First-principles data

r2SCAN+rVV10 gives P63/mmc Nb2GaC(0001) on Pna21 MgSiN2(010) (remark: this method failed a lab check: work of separation) an interface separation energy of 3.02 J/m².
r2SCAN+rVV10 predicts that a film of SnSe2(0001) on BiO2(111) has an interface separation energy of 0.481 J/m², a minimum atom–atom distance between film and substrate of 1.75 Å and an interface dipole (ID) of -0.995 eV.